Crystal  Space group  Case  Method  Remark  Result
Cd-doped SiGe (F-43m, 6.25% of Ge sites substituted, 1.5×10²¹ cm⁻³)  -  ordered alloy, periodic array of neutral dopants, at the undoped r2SCAN lattice, no spin-orbit coupling  TASK on r2SCAN geometries  the same calculation in HSE06 missed its lab check  optical effective mass (undoped host with as many holes in rigid bands) 0.364 m_e; unscreened plasma energy (undoped host with as many holes in rigid bands) 3.33 eV
step in which adsorbed OCHCH2CO and adsorbed O react to give adsorbed OCCH2CO and adsorbed OH on Ir(100)  -  -  optB88-vdW//rev-vdW-DF2  not checked against measurements  reaction energy (each species adsorbed separately) -0.52 eV
zinc-blende InP  F-43m  Pd on In's site, net spin 3 μB at charge 0 and 2 μB at charge -1  HISS  the spin is unsure; such barriers missed their lab check, and real ones can be far lower  Marcus capture barrier (electron capture at charge 0) 0.79 eV; classical capture barrier from the configuration-coordinate curves (hole capture at charge -1) 0.63 eV; Marcus capture barrier (hole capture at charge -1) 0.46 eV
Au at the Σ5 (210)/[001] symmetric tilt GB in body-centred cubic Mo  -  one solute atom per 0.89 nm²  PBEsol  the same calculation in r2SCAN missed its lab check  segregation energy from a substitutional site in bulk Mo (negative if bound) (most stable site) -1.27 eV
OH-terminated α-cristobalite SiO2(101) with 4.9 OH nm⁻² as single silanols  -  reaction O-WF5* + H2Se → O-WF4(SeH)* + HF (co-reactant's ligand exchange; following O-H* + WF6 → O-WF5* + HF; the grafted W is bonded to one O of the surface), 1.63 nm² cell  transition-state theory on RPBE//r2SCAN+rVV10  r2SCAN+rVV10 missed its lab check on barriers; a higher saddle may lie on the way  log10 of the rate of crossing the barrier in s⁻¹ (from the gas at 1 Torr, per free site, 100 °C) -18.2; log10 of the rate of crossing the barrier in s⁻¹ (from the gas at 1 Torr, per free site, 200 °C) -14.4; log10 of the rate of crossing the barrier in s⁻¹ (from the gas at 1 Torr, per free site, 300 °C) -12.0; log10 of the rate of crossing the barrier in s⁻¹ (from the gas at 1 Torr, per free site, 400 °C) -10.2
[Pb(C6H6O7)(H2O)5] in water  -  distorted pentagonal pyramidal, singlet, ligand bound by 1 carboxyl O, protonated at alcohol O and carboxyl O; ligand, in any protonation state: citrate  ωB97M-V/SMD//B3LYP-D4 with no outer waters  -  Wiberg bond order from Pb to the ligand's carboxyl O 0.36; lowest Wiberg bond order from Pb to water 0.15; highest Wiberg bond order from Pb to water 0.20
amorphous In-Zn oxide (In:Zn = 1:3)  -  O atom (bonded to 2 In and 2 Zn; 3.17 Å from the defect) at an O vacancy with one H 3.5 Å away (charge -1; as H on metal; the missing O was bonded to 1 In and 3 Zn; the metals nearest to the vacant site are Zn at 1.5 Å, Zn at 2.0 Å, Zn at 2.1 Å, In at 2.1 Å and In at 3.5 Å)  r2SCAN  such values missed their lab check; a learned potential made the glass; it may ionize in a larger cell; metals trap two of the electrons, and in HSE06 such forms are almost never as stable as charge +1; the sign means little, as η is near 1  quadrupole coupling C_Q of ¹⁷O 2.27 MHz; field-gradient asymmetry η 0.95
beta-Ga2O3  C2/m  In on Ga's site next to a vacancy of Ga, charge -2, spin 1/2, on the Ga site with 4 O at a mean 1.84 Å and the Ga site with 6 O at a mean 2.00 Å, about Cs symmetry, nucleus: O with 2 Ga at 1.97 to 1.98 Å, with the most spin  HSE06  -  net p spin on the atom (in its PAW sphere) 0.732 electrons
low-density non-crystalline InGaZnO4 (mass density 4.75 g/cm³)  -  O atom (of a hydroxyl; neighbours Ga at 1.87 Å (which has 4 O), Ga at 1.90 Å (4 O); H at 1.000 Å; 1.0 Å from the defect) at interstitial H (charge +1; as a hydroxyl; nearest metals Ga at 2.5 Å, Ga at 2.5 Å, Zn at 2.6 Å, In at 2.9 Å and In at 3.2 Å), 1 eV broadening, energy scale calibrated to ZnO's measured peak  LAK with a full core hole on r2SCAN geometries  such values missed their lab check; a learned potential made the glass; the structure isn't a minimum in HSE06  onset of the O K-edge absorption (where the cross-section reaches 0.25 Mb) 534.16 eV; centroid of the O K-edge absorption (over 528 to 548 eV) 539.72 eV; peak energy of the O K-edge absorption (the only peak) 538.9 eV
amorphous Ga-Zn oxide (Ga:Zn = 1:2)  -  O atom (bonded to 1 Ga and 3 Zn; to 3 Zn without the defect; 3.99 Å from the defect) at an O vacancy with one H 3.9 Å away (charge -1; as H on metal; the missing O was bonded to 1 Ga and 3 Zn; the metals nearest to the vacant site are Zn at 1.5 Å, Zn at 1.6 Å, Zn at 1.8 Å, Zn at 2.0 Å and Zn at 3.3 Å)  r2SCAN  not checked against measurements; a learned potential made the glass; metals trap two of the electrons, and in HSE06 such forms are almost never as stable as charge +1; without the cell's charged background, about 0.2 eV higher per unit of positive charge; with the core hole its sign may differ  initial-state O 1s binding-energy shift (relative to its element's mean in the defect-free film) -0.19 eV; initial-state O 1s binding-energy shift (relative to the same atom without the defect) 0.46 eV
wurtzite gallium nitride  -  Nb_{Ga}, charge 0, spin 1, about C3v symmetry, nucleus: N with 3 Ga at 1.93 Å and 1 Nb at 2.16 Å, 2.16 Å from the atom with the most spin  r2SCAN on HSE06 geometries  -  quadrupole coupling eQVzz/h of ¹⁴N -1.03 MHz; net spin on the atom (in its Voronoi cell) 0.072 electrons
MgAl2O4 spinel  Fd-3m  W on Al's site  r2SCAN with HSE06 band edges  such peaks were too low in GaN  emission peak if radiative (hole capture at charge 0) 2.81 eV